* Si, defect pair of Al on a lattice site and Au on a lattice site (AlSi–AuSi), charge +1, spin 1/2, about Cs symmetry, nucleus: Si with 4 Si at 2.35 to 2.36 Å, 3.74 Å from the atom with the most spin, mean of 2 alike: HSE06 (remark: the isotropic part lacks core polarization) weakest principal silicon-29 hyperfine coupling -7.91 MHz, ²⁹Si principal hyperfine coupling constant (intermediate in magnitude) -8.40 MHz, largest-magnitude principal value of the ²⁹Si hyperfine tensor -21.4 MHz